Computed values

| compound | space group | functional | bulk modulus B_0 [GPa] |
|---|---|---|---|
| Al2ZnCuLa | No. 119 | DFT (PBEsol) | 84 |
| TiHfPb2O6 | No. 8 | DFT (PBEsol) | 118 |